| compound | space group | theory | result |
|---|---|---|---|
| orthorhombic MoO2Cl2·H2O | Pmn21, orthorhombic | r2SCAN+rVV10 | highest phonon frequency 3734 cm-1; highest longitudinal phonon frequency at gamma 3734 cm-1; mean phonon frequency 644 cm-1; Debye temperature of the mean phonon frequency 1235 K; widest phonon gap 2017 cm-1; zero point energy 119.7 meV/atom |
| orthorhombic Al2Se2S | Imm2, orthorhombic | r2SCAN+rVV10 | highest phonon frequency 545 cm-1; highest longitudinal phonon frequency at gamma 545 cm-1; mean phonon frequency 236 cm-1; Debye temperature of the mean phonon frequency 454 K; widest phonon gap 81 cm-1; zero point energy 44.0 meV/atom |
| matlockite (lead fluorochloride) | - | DFT (r2SCAN) | highest phonon frequency 353 cm-1; highest longitudinal phonon frequency at gamma 352 cm-1; mean phonon frequency 138 cm-1; Debye temperature of the mean phonon frequency 265 K; widest phonon gap 0 cm-1; zero point energy 25.7 meV/atom |
| orthorhombic CaAuIn2 | Cmcm, orthorhombic | DFT (r2SCAN) | highest phonon frequency 184 cm-1; mean phonon frequency 109 cm-1; Debye temperature of the mean phonon frequency 209 K; widest phonon gap 0 cm-1; zero point energy 20.3 meV/atom; isochoric specific heat at 298 K 0.208 J/(g K) |
| monoclinic La3Y13O24 | C2, monoclinic | DFT (r2SCAN) | highest phonon frequency 608 cm-1; highest longitudinal phonon frequency at gamma 608 cm-1; mean phonon frequency 306 cm-1; Debye temperature of the mean phonon frequency 588 K; widest phonon gap 36 cm-1; zero point energy 57.0 meV/atom |
| monoclinic CaCr2Se4 | P2/m, monoclinic | DFT (r2SCAN) | highest phonon frequency 285 cm-1; highest longitudinal phonon frequency at gamma 284 cm-1; mean phonon frequency 171 cm-1; Debye temperature of the mean phonon frequency 328 K; widest phonon gap 0 cm-1; zero point energy 31.8 meV/atom |
| Li2MnF6 | P-3m1 | r2SCAN+U | highest phonon frequency 713 cm-1; highest longitudinal phonon frequency at gamma 707 cm-1; mean phonon frequency 337 cm-1; Debye temperature of the mean phonon frequency 646 K; widest phonon gap 22 cm-1; zero point energy 62.6 meV/atom |
| orthorhombic BaSrMnS3 | Pnma, orthorhombic | r2SCAN+rVV10 | highest phonon frequency 344 cm-1; mean phonon frequency 170 cm-1; Debye temperature of the mean phonon frequency 326 K; widest phonon gap 27 cm-1; zero point energy 31.6 meV/atom; isochoric specific heat at 298 K 0.372 J/(g K) |
| monoclinic AuSbSe | Cm, monoclinic | r2SCAN+rVV10 | highest phonon frequency 191 cm-1; mean phonon frequency 113 cm-1; Debye temperature of the mean phonon frequency 217 K; widest phonon gap 12 cm-1; zero point energy 21.0 meV/atom; isochoric specific heat at 298 K 0.183 J/(g K) |
| tetragonal Sc4TiN5 | I4/mmm, tetragonal | DFT (r2SCAN) | highest phonon frequency 674 cm-1; mean phonon frequency 387 cm-1; Debye temperature of the mean phonon frequency 742 K; widest phonon gap 0 cm-1; zero point energy 71.9 meV/atom; isochoric specific heat at 298 K 0.624 J/(g K) |
| SrMg2Al2N4 | Cm | DFT (r2SCAN) | highest phonon frequency 815 cm-1; highest longitudinal phonon frequency at gamma 815 cm-1; mean phonon frequency 417 cm-1; Debye temperature of the mean phonon frequency 800 K; widest phonon gap 0 cm-1; zero point energy 77.6 meV/atom |
| cubic Ba2PtHfO6 | Fm-3m, cubic | DFT (r2SCAN) | highest phonon frequency 792 cm-1; mean phonon frequency 307 cm-1; Debye temperature of the mean phonon frequency 589 K; widest phonon gap 147 cm-1; zero point energy 57.1 meV/atom; isochoric specific heat at 298 K 0.272 J/(g K) |